compound, method, remark, mean Sn-O bond distance [Å], mean Zn-O bond distance [Å]
amorphous Sn-Zn oxide (Sn:Zn = 1:2), r²SCAN, a learned potential made the glass, 2.078, 2.019